Calculations on Cr5Ge3B [P63/mcm] with r²SCAN yield a formation energy of 0.00 eV per atom.